First-principles data

Calculations on Ge$_2$Si$_3$C$_2$ (space group R3m, rhombohedral) with r2SCAN yield a formation energy of 0.39 eV per atom.